- ThPd2 [I4/mmm]: r²SCAN net magnetic moment 0.00 μB per atom
- NaMg5O5F [P4/mmm]: r²SCAN net magnetic moment 0.00 μB per atom
- SrNbF7 [P312]: r²SCAN volume 17.7 Å³ per atom
- Co<sub>2</sub>Th<sub>2</sub>Tl [Pmmn], (001)-oriented surface, spin polarisation off: r2SCAN+rVV10 surface energy 1.00 J/m²
- Cl<sub>3</sub>CsMg [P6<sub>3</sub>/mmc]: r2SCAN+rVV10 density 3.19 g/cm³, energy above competing phases -26 meV/atom, cohesive energy 3.66 eV/atom [observed: density = 3.09 g/cm³ (hexagonal, CsNiCl3 type, single crystal, X-ray density)]
- AcO<sub>4</sub>U [C2/m]: r2SCAN, with faces that PET-OMat relaxed and DFT didn't formation energy of a 5 nm particle, from slabs that a learned potential alone relaxed -3.637 eV per atom
- BP containing 10^17.3 Be atoms/cm³, grown at 850 °C and anion richness 0.6 (0 = anion-poor, 1 = anion-rich): VASP (PBEsol with hybrid band edges) (remark: an upper limit) log10 of the compensating charge per cm³ 12
- CsIrSn<sub>4</sub> [I4/mcm]: GGA-PBE volume 32.9 Å³ per atom
- Nb<sub>2</sub>O<sub>13</sub>Pb<sub>3</sub>Ta<sub>2</sub> [Cm]: HSE06 with spin-orbit coupling calculated band gap 3.93 eV
- purple plague (AuAl2) [Fm-3m], (100) surface: GGA-PBE surface energy 1.33 J/m²
- Br<sub>5</sub>InSTi [Pc]: r2SCAN+rVV10 formation energy -1.17 eV per atom
- O<sub>4</sub>TiZn<sub>2</sub> [Imma]: r²SCAN calculated band gap 1.86 eV [observed: O4TiZn2 (cubic inverse spinel, Fd-3m): optical gap = 3.44 eV (direct Tauc plot, phase assigned within multiphase powder, diffuse reflectance Tauc plot)]